| compound | space group | case | theory | result |
|---|---|---|---|---|
| tetragonal BaTiO₃ | P4mm | -1.5% biaxial strain in the (100) plane | CHGNet 0.3.0+D3(BJ) (machine-learned potential) | energy relative to the unstrained cell 3.998 meV/atom; mean in-plane stress, positive in tension -3.265 GPa |
| stannite Cu₂HgSnSe₄ | - | +1.5% shear strain between [100] and [001] | PET-MAD-S 1.6 (machine-learned potential) | energy relative to the unstrained cell 0.381 meV/atom; shear stress 0.376 GPa |
| CdCl₂ | - | ultrathin sheet, +1% biaxial strain in its plane | MACE-MPA-0 (machine-learned potential) | energy relative to the unstrained cell 0.943 meV/atom; mean in-plane stress, positive in tension 0.333 N/m |
| rock-salt CaTe | - | +1% uniaxial strain along [001] | PBEsol | energy relative to the unstrained cell 0.800 meV/atom; uniaxial stress, positive in tension 0.847 GPa |
| SnSiO₄ | C2 | +1.6% uniaxial strain along [010] | SevenNet-0 (machine-learned potential) | energy relative to the unstrained cell 0.502 meV/atom; uniaxial stress, positive in tension 0.517 GPa |
| ZrWMo₂S₈ | Pmm2 | -1% uniaxial strain along [100] | PBE+D3(BJ) | energy relative to the unstrained cell 1.158 meV/atom; uniaxial stress, positive in tension -1.965 GPa |
| TaNbIr₂ | P4/mmm | +1.6% biaxial strain in the (001) plane | MACE-MPA-0 (machine-learned potential) | energy relative to the unstrained cell 12.09 meV/atom; mean in-plane stress, positive in tension 7.336 GPa |
| SnPbS₂ | P4/mmm | +4.5% shear strain between [110] and [001] | PBEsol | energy relative to the unstrained cell 2.986 meV/atom; shear stress 0.860 GPa |
| Hf2SSe3 | P3m1 | +1% biaxial strain in the (0001) plane | r2SCAN+rVV10 | energy relative to the unstrained cell 2.221 meV/atom; mean in-plane stress, positive in tension 1.511 GPa |
| MnCoNi₆ | P4/mmm | -1.5% uniaxial strain along [001] | SevenNet-l3i5 (machine-learned potential) | energy relative to the unstrained cell 1.053 meV/atom; uniaxial stress, positive in tension -1.987 GPa |
| In₂GaAlP₄ | Cm | -3% biaxial strain in the (001) plane | CHGNet 0.3.0 (machine-learned potential) | energy relative to the unstrained cell 5.394 meV/atom; mean in-plane stress, positive in tension -1.230 GPa |
| Cd₆S₃Se₂Te | P3m1 | -1.5% biaxial strain in the (0001) plane | PBE | energy relative to the unstrained cell 3.474 meV/atom; mean in-plane stress, positive in tension -1.221 GPa |
| Ta₃Ti₂C₅ | C2/m | -1.5% uniaxial strain along [010] | MACE-MPA-0 (machine-learned potential) | energy relative to the unstrained cell 5.150 meV/atom; uniaxial stress, positive in tension -10.43 GPa |
| WTi₄C₅ | R3̄m | -2.25% biaxial strain in the (0001) plane | PET-OMat-S (machine-learned potential) | energy relative to the unstrained cell 18.23 meV/atom; mean in-plane stress, positive in tension -13.07 GPa |
| Ga2Al2P3As | Amm2 | +2.4% uniaxial strain along [010] | PBEsol+D3 | energy relative to the unstrained cell 4.354 meV/atom; uniaxial stress, positive in tension 2.792 GPa |
| ZrSi | P63/mmc | -0.8% biaxial strain in the (0001) plane | PBEsol | energy relative to the unstrained cell 1.157 meV/atom; mean in-plane stress, positive in tension -1.046 GPa |